With HSE06, we obtain for C$_{7}$Ge$_{4}$Si [P3m1] a formation energy per atom of 0.86 eV/atom. With PBEsol, we obtain for ordered MgS$_{0.6}$Se$_{0.2}$Te$_{0.2}$ [R3m] a formation energy per atom of -1.22 eV/atom.